* Cd2SeS (space group I-42d), (110) surface: r2SCAN+rVV10 E_vac − E_VBM 6.1 eV
* AsSe2 (space group P21): r2SCAN+rVV10 ΔH_f -0.1 eV/atom
* Ca2Sn3O8 (space group C2/m): r2SCAN+rVV10 theoretical bandgap 3.3 eV
* LuPt2Si2 (space group I4/mmm), (103) surface: DFT (r2SCAN) surface energy per unit area 1.2 J/m2